Conduction-band electrons in Ag6O8SSi (I41/amd) was studied in r2SCAN + spin-orbit coupling (remark: The undoped crystal's own electrons and holes change the coefficient by 10 μV/K or more up to 10¹⁹ per cm³ at 300 K, up to 10²⁰ at 600 K and up to 10²⁰ at 900 K, and the second set's often at heavier doping and lower temperature too. Those values hang on the gap, and on giving electrons and holes the same relaxation time. r2SCAN usually makes a gap too narrow. HSE06 gives these bands a gap of 0.90 eV), where its Seebeck coefficient α for a doping density of 1e+21/cm³ at 300 K equals -22 uV/K.

Within HSE06 + spin-orbit coupling, conduction-band electrons in FeRuTe4 (P2/m) is found to have a Seebeck coefficient α for a doping density of 1e+18/cm³ at 600 K of -697 uV/K, a Seebeck coefficient α for a doping density of 1e+19/cm³ at 600 K of -500 uV/K, a Seebeck coefficient α for a doping density of 1e+20/cm³ at 600 K of -310 uV/K and a Seebeck coefficient α for a doping density of 1e+21/cm³ at 600 K of -150 uV/K.